Pca2_1 HfO$_{2}$ (001) slab in vacuum (6 cation layers), polar axis c, with 2 NH3 taken up on each face per 26 Å² cell, faces named by its polarization as cut by LDA on r²SCAN+rVV10 geometries (remark: not checked against measurements) => ΔE$_{bulk}$ of the parent phase relative to the m-phase (P21/c) 48.6 meV per cation